PBEsol predicts that GaAlPt2Rh in Cmmm has a volume per atom of 14.4 Å^3/atom.